{"compound": "Ge9Si2C", "space_group": "P3m1", "method": "N12", "N(E) within ~0.4 eV of E_F [states/eV per atom]": 0.096}
{"compound": "CHfNTi", "space_group": "Pmm2, No. 25", "method": "rev-vdW-DF2", "N(E) within ~0.4 eV of E_F [states/eV per atom]": 0.283}
{"compound": "Ti-Nb-Sn compound Ti2NbSn", "space_group": "Fm-3m, No. 225", "system": "neutral Ti-on-Sn antisite (TiSn), 32-atom cell", "method": "r²SCAN", "N(E) within ~0.4 eV of E_F [states/eV per atom]": 0.901}
{"compound": "Ca-La-Ni compound Ca3LaNi8", "space_group": "R3m, No. 160", "system": "neutral Ni-site vacancy (VNi) (site 1 of 4), 36-atom cell", "method": "HSE06", "N(E) within ~0.4 eV of E_F [states/eV per atom]": 0.462}
{"compound": "Ca2Cr3O8", "space_group": "C2/m", "method": "PBEsol", "N(E) within ~0.4 eV of E_F [states/eV per atom]": 0.445, "spin polarisation in the vicinity of the Fermi level [%]": 99.97, "largest single-site spin moment (m_max) [μB]": 1.865}
{"compound": "Bi2Cu2O4Te2Y", "space_group": "I4/mmm, No. 139", "system": "neutral Bi-site vacancy (VBi), 33-atom cell", "method": "r2SCAN+rVV10", "N(E) within ~0.4 eV of E_F [states/eV per atom]": 0.366}
{"compound": "lanthanum nickel copper arsenide La2Ni3CuAs4", "space_group": "P-4m2, No. 115", "system": "Au-on-Cu substitution (AuCu), 1 in 4", "method": "optPBE-vdW", "N(E) within ~0.4 eV of E_F [states/eV per atom]": 0.412}
{"compound": "gadolinium nickelate (GdNiO3)", "space_group": "R-3c, No. 167", "method": "PBEsol", "remark": "doubtful", "N(E) within ~0.4 eV of E_F [states/eV per atom]": 0.298}
{"compound": "Rh-Pt compound Rh3Pt5", "space_group": "I4/mmm, No. 139", "method": "r2SCAN+SOC", "N(E) within ~0.4 eV of E_F [states/eV per atom]": 1.457}
{"compound": "nickel aluminum telluride Ni6AlTe2", "space_group": "Cm, No. 8", "method": "N12", "N(E) within ~0.4 eV of E_F [states/eV per atom]": 0.710}
{"compound": "A15 SnV3", "system": "Mo-on-vanadium substitution (Mo_{V}), 8.33% Mo", "method": "BEEF-vdW", "N(E) within ~0.4 eV of E_F [states/eV per atom]": 1.313}
{"compound": "V2Rh9Al", "space_group": "P4/mmm", "system": "Zn substituting for Al, 1 in 4", "method": "HSE06", "N(E) within ~0.4 eV of E_F [states/eV per atom]": 0.512}
{"compound": "WNi6Ga", "space_group": "P4/mmm", "system": "Si substituting for Ga, 1 in 4", "method": "HSE06", "N(E) within ~0.4 eV of E_F [states/eV per atom]": 0.528}
{"compound": "titanium iridium oxide Ti3IrO", "space_group": "I4/mcm, No. 140", "system": "neutral O-site vacancy (VO), 30-atom cell", "method": "PBEsol", "N(E) within ~0.4 eV of E_F [states/eV per atom]": 0.844}
{"compound": "indium gallium aluminum antimonide In4GaAlSb6", "space_group": "C2, No. 5", "system": "Sn-on-In substitution (SnIn) (site 1 of 4), 12.5% Sn", "method": "PBEsol", "N(E) within ~0.4 eV of E_F [states/eV per atom]": 0.419}
{"compound": "Cr-Co-Al compound CrCoAl5", "space_group": "P4/mmm, No. 123", "system": "neutral Cr-on-Co antisite (CrCo), 28-atom cell", "method": "LDA", "N(E) within ~0.4 eV of E_F [states/eV per atom]": 0.556, "spin polarisation in the vicinity of the Fermi level [%]": 5.48, "total magnetization of the cell [μB]": 10.09, "largest single-site spin moment (m_max) [μB]": 2.387}
{"compound": "Y2Ag2Mg3", "space_group": "C2/m", "method": "r²SCAN", "N(E) within ~0.4 eV of E_F [states/eV per atom]": 0.612, "G_Hill [GPa]": 26.32, "polycrystalline Young's modulus (Hill) [GPa]": 68.48, "Poisson's ratio from the Hill-averaged bulk and shear moduli": 0.301, "longitudinal sound velocity v_l (polycrystalline) [km/s]": 4.412, "speed of sound (shear waves, polycrystal) [km/s]": 2.355}
{"compound": "ordered Pt3Ge1.5Si0.5", "space_group": "C2/m, No. 12", "method": "OFR2", "N(E) within ~0.4 eV of E_F [states/eV per atom]": 0.359}
{"compound": "zirconium tungsten aluminum carbide Zr3W3Al2C4", "space_group": "P-3m1, No. 164", "system": "Hf-on-W substitution (HfW) (6-fold site), 1 in 12", "method": "PBEsol", "N(E) within ~0.4 eV of E_F [states/eV per atom]": 0.354}
{"compound": "Pt-Au-Ga compound Pt6AuGa", "space_group": "P4/mmm, No. 123", "system": "Hg-on-Au substitution (HgAu), 1 in 4", "method": "r2SCAN-L", "N(E) within ~0.4 eV of E_F [states/eV per atom]": 0.852}
{"compound": "N2SbU2", "space_group": "P-3m1, No. 164", "method": "r²SCAN", "N(E) within ~0.4 eV of E_F [states/eV per atom]": 0.818, "spin polarisation in the vicinity of the Fermi level [%]": 78.79, "largest single-site spin moment (m_max) [μB]": 1.400}
{"compound": "calcium bismuth sulfide Ca8Bi5S", "space_group": "I-4, No. 82", "system": "In-on-Bi substitution (InBi) (site 1 of 2), 1 in 10", "method": "r²SCAN", "N(E) within ~0.4 eV of E_F [states/eV per atom]": 0.280}
{"compound": "calcium cobalt phosphide CaCo4P2", "space_group": "P42/mnm, No. 136", "system": "Zr-on-Ca substitution (ZrCa), 1 in 4", "method": "r2SCAN+SOC", "N(E) within ~0.4 eV of E_F [states/eV per atom]": 0.905}
{"compound": "ordered HfTa0.5Nb0.5O4", "space_group": "Cmm2, No. 35", "system": "neutral O-site vacancy (VO) (site 4 of 4), 24-atom cell", "method": "HSE06", "remark": "doubtful: the average over energy may be far from the value at the Fermi level itself, and can even change the other way", "N(E) within ~0.4 eV of E_F [states/eV per atom]": 0.162}
{"compound": "Ti2WMoTe8", "space_group": "P-6m2", "method": "HSEsol", "N(E) within ~0.4 eV of E_F [states/eV per atom]": 0.156}
{"compound": "Mg-Rh-Al compound Mg2RhAl3", "space_group": "P63/mmc, No. 194", "method": "r²SCAN", "N(E) within ~0.4 eV of E_F [states/eV per atom]": 0.377}
{"compound": "MgY2Rh4P3", "space_group": "C222", "system": "Sb substituting for P (8-fold site), 1 in 9", "method": "r²SCAN", "N(E) within ~0.4 eV of E_F [states/eV per atom]": 0.429}
{"compound": "dhcp iron monohydride", "space_group": "P63/mmc, No. 194", "system": "Co-on-Fe substitution (CoFe) (site 1 of 2), 25% Co", "method": "rev-vdW-DF2", "N(E) within ~0.4 eV of E_F [states/eV per atom]": 0.559, "spin polarisation in the vicinity of the Fermi level [%]": -42.44, "total magnetization of the cell [μB]": 7.493, "largest single-site spin moment (m_max) [μB]": 2.268}
{"compound": "palladium telluride PdTe4", "space_group": "Pmna, No. 53", "method": "optB88-vdW", "N(E) within ~0.4 eV of E_F [states/eV per atom]": 0.503}
{"compound": "niobium gallium carbide MAX phase", "method": "r2SCAN+rVV10", "N(E) within ~0.4 eV of E_F [states/eV per atom]": 0.376}
{"compound": "niobium platinum silicide Nb2PtSi2", "space_group": "C2/m, No. 12", "system": "neutral Si-site vacancy (VSi) (next to 7 Nb, 1 Pt and 1 Si), 30-atom cell", "method": "r²SCAN", "N(E) within ~0.4 eV of E_F [states/eV per atom]": 0.446}
{"compound": "YPd5Ga", "space_group": "P4/mmm", "system": "Cd substituting for Ga, 1 in 4", "method": "MS-B86bl", "N(E) within ~0.4 eV of E_F [states/eV per atom]": 0.557}